Within the RPA on a second structure type (on r²SCAN's orbitals), 3R-silver gallium oxide is found to have a ΔE_RPA(chalcopyrite) of 62 meV per atom and an absolute RPA energy difference relative to the chalcopyrite structure of 62 meV per atom.

Within the RPA on a second structure type (on r²SCAN's orbitals), RbScSe2 (R-3m, #166) is found to have a ΔE_RPA(chalcopyrite) of 195 meV per atom and an absolute RPA energy difference relative to the chalcopyrite structure of 195 meV per atom.

Within the RPA on a second structure type (on r²SCAN's orbitals), delafossite silver indium oxide (R-3m, #166) is found to have a ΔE_RPA(chalcopyrite) of 245 meV per atom and an absolute RPA energy difference relative to the chalcopyrite structure of 245 meV per atom.